Calculations on RbBa2NpS5 (Immm) with r²SCAN+rVV10 yield an absolute value of the spin moment μ$_S$ at the Np site (SOC included) of 2.11 Bohr magnetons.